DFT results

Within RPBE//r2SCAN+rVV10, an inhibitor layer of isopropanol (bound by iPrOH → C3H7O* + ½ H2) on pristine Ru(0001) (1.57 nm² cell) (remark: r2SCAN+rVV10 missed its lab check on layers' densities and losses) is found to have a reaction energy per added molecule (from 0 to 0.6 per nm²) of -0.09 eV, a reaction energy per added molecule (from 0.6 to 1.3 per nm²) of 0.02 eV, a reaction energy per added molecule (from 1.3 to 1.9 per nm²) of 0.11 eV, a reaction energy per added molecule (from 1.9 to 2.5 per nm²) of 0.17 eV, a reaction energy per added molecule (from 2.5 to 3.2 per nm²) of 0.43 eV and a reaction energy per added molecule (from 3.2 to 3.8 per nm²) of 0.92 eV.
An inhibitor layer of butylamine (bound by BuNH2 + OH* → C4H10N* + H2O) on methylated a-SiO$_{2}$ slab modeling SiOCH, bearing 2.8 Si-CH$_{3}$ groups and 1.4 OH groups per nm² (1.45 nm² cell) was studied in rev-vdW-DF2//r2SCAN+rVV10 (remark: r2SCAN+rVV10 missed its lab check on layers' densities and losses; another form might fill its gaps; one patch of a glass that a learned potential made; the slab may have a lower form; this layer may not form), where its reaction energy per added molecule (from 0 to 0.7 per nm²) equals 0.07 eV and its reaction energy per added molecule (from 0.7 to 1.4 per nm²) equals 1.14 eV.
Within rev-vdW-DF2, an ordered monolayer of the amine C4H11N (R-NH2 → RNH2*, R = butyl) on clean copper (100) surface (remark: not checked against measurements; a small difference, which magnifies errors; at one density or more, not every molecule is bonded to the surface) is found to have a reaction energy per added molecule (on going from 3.94 to 4.51 per nm², negative if favourable) of -0.7 eV and a reaction energy per added molecule (on going from 4.51 to 5.26 per nm², negative if favourable) of -0.2 eV.
Within r2SCAN+rVV10 on rev-vdW-DF2 geometries, an ordered monolayer of the sulfonic acid C4H10O3S (R-SO3H → RSO3* + H*, R = butyl, H* on a surface anion) on bare monoclinic HfO$_{2}$(001) substrate (remark: not checked against measurements; a small difference, which magnifies errors; at one density or more, includes a rearrangement of the surface) is found to have a reaction energy per added molecule (on going from 2.53 to 3.79 per nm², negative if favourable) of -3.0 eV.